Simulation summary

[LAK on r2SCAN geometries] InGaZnO₄ in a low-density amorphous state at 5.24 g/cm³, hydroxyl's H at interstitial H (charge +1) (remark: such values missed their lab check, which had only other elements; a learned potential made the glass; some sites aren't minima in HSE06; some sites include a lasting rearrangement of the glass): size of the quadrupole coupling C_Q of ²H (mean over 31 sites) = 0.264 MHz, size of the quadrupole coupling C_Q of ²H (lowest of 31 sites) = 0.181 MHz, size of the quadrupole coupling C_Q of ²H (highest of 31 sites) = 0.304 MHz, scatter (1σ) of the size of the quadrupole coupling C_Q of ²H (over 31 sites) = 0.034 MHz, size of the quadrupole coupling C_Q of ²H (mean over the 5 sites where its O is bonded to 1 Ga and 1 Zn) = 0.244 MHz, size of the quadrupole coupling C_Q of ²H (mean over the 4 sites where its O is bonded to 2 In) = 0.251 MHz